{"compound": "(101) surface of α-cristobalite SiO2 with 4.9 Q³ silanols/nm²", "system": "band of the antisymmetric Si-C stretch of CH3 bonded to Si (mixed with the motion of the slab's own bonds; rock of CH3 bonded to Si; 2 modes per cell) at the reacting site before the step O-SiMe3* + SiCl4 → O-SiCl3* + SiMe3Cl (earlier: SiMe3(NMe2) binds at O-H and loses NMe2 as HNMe2), 1.6 nm² supercell", "method": "HSE06-D3(BJ)", "remark": "not checked against measurements; less sure, as it couples to atoms that were held", "infrared intensity (per cell, field normal to the surface) [km/mol]": 0.1}